First-principles data

Crystal; Space group; Functional; Atomic volume [Å^3/atom]
Mg3Hg3Se4Te2; P3m1; DFT-LDA; 28.6